Simulation summary

SiO on the (111) surface of iridium / rev-vdW-DF2 / shortest bond from adsorbate Si to surface Ir 2.40 Å / O-Si bond length within the adsorbate 1.54 Å